Simulation summary

Q: What does r2SCAN meta-GGA give for the 24 Ga atoms in InGaZnO4 (amorphous, quench rate = 270 K/ps) (quenched, defect-free, sample ID 7) (remark: such values missed their lab check; a learned potential made the glass)?
A: The average magnitude of the ⁷¹Ga quadrupole coupling constant C_Q over all Ga atoms is 17.2 MHz, the mean absolute ⁷¹Ga quadrupolar coupling constant C_Q over the 18 sites coordinated by 4 O atoms is 18.1 MHz and the mean absolute ⁷¹Ga quadrupolar coupling constant C_Q over the 6 sites coordinated by 5 O atoms is 14.3 MHz.